First-principles data

clean bixbyite In$_2$O$_3$(111) surface, Si atom (in Cl2HSi; bonded to H and 2 Cl, and to O of the surface) of reacted SiHCl3 (split into Cl2HSi (on O) and Cl (on In)), at a coverage of 0.56/nm² | r2SCAN ΔSCF on r2SCAN+rVV10 geometries (remark: not checked against measurements; other products may be lower) | Si 2p3/2 BE relative to that of Si coordinated to H and 3 Cl in SiHCl$_3$ vapor: -1.28 eV | initial-state term of the Si 2p3/2 core-level binding-energy shift relative to Si with one H and 3 Cl neighbours in gaseous SiHCl$_3$: -0.19 eV | final-state effect on the Si 2p3/2 BE shift, referenced to Si bonded to H and 3 Cl in the gas-phase SiHCl$_3$ molecule: -1.09 eV
amorphous GaZnO_x (Ga/Zn = 1/5), Zn atom (with a share of the trapped electrons; neighbours O at 2.01, 2.04 and 2.05 Å; nearest metal Ga at 2.46 Å; 1.75 Å from the defect) at an O vacancy holding one H (charge -1; as H on metal; the missing O was bonded to 1 Ga and 3 Zn; nearest metals Ga at 1.6 Å, Zn at 1.7 Å, Zn at 2.1 Å, Zn at 2.2 Å and Zn at 3.0 Å) | HSE06 ΔSCF on r2SCAN geometries (remark: not checked against measurements; a learned potential made the glass; it may ionize in a larger cell; metals trap two of the electrons, and in HSE06 such forms are almost never as stable as charge +1; without the cell's charged background, about 0.2 eV higher per unit of positive charge) | Zn 2p binding energy relative to the average for zinc in the defect-free film: -0.51 eV
Ti at the coincidence interface between Cu(111) and bilayer graphene, one solute per 0.66 nm² of interface, 12:13 surface-cell match, rotation angle 16.1°, graphene under -1.5% and -1.5% in-plane strain | RPBE+D4 (remark: not checked against measurements; an idealized interface, with no sites tried inside the graphene; its dispersion energy is unsure; its electronic state is unsure) | E$_{seg}$,min (from a bulk Cu substitutional site, negative if bound): -0.19 eV
interfacial N dangling bond backed by three Ga, with F added, in SiO$_2$ on the polar faces of GaN, N-face GaN(000$\bar{1}$)/SiO$_2$, interface no. 2, 1.1 Å on the GaN side | r2SCAN (remark: one site in one model; the site was built around H, so may be tight; a lower structure may be missing; not checked against measurements) | F binding energy (positive if bound) relative to interstitial F 4.9 Å into GaN, Fermi level at the GaN VBM: 2.67 eV | E$_b$ (positive = bound) vs. F_i at 4.9 Å depth in GaN, E$_F$ = (E$_V$ + E$_C$)/2 of GaN: 1.40 eV